RPBE gives a single aluminum adatom on the aluminum-terminated (210) face of CsCl-structured RuAl (ideal cut, lowest-energy termination) (remark: not checked against measurements; uses lower magnetic states in which it wasn't relaxed) a ΔE_f^eff vs. stoichiometric bulk at 300 °C of 0.36 eV.

ωB97M-V with measured sublimation enthalpies gives the reaction Ta(CH3)3Cl2(g) + H2(g) → Ta(s) + 3 CH3(g) + 2 HCl(g) (remark: this method missed its lab check) a ΔH_r at 298 K of 5.82 eV.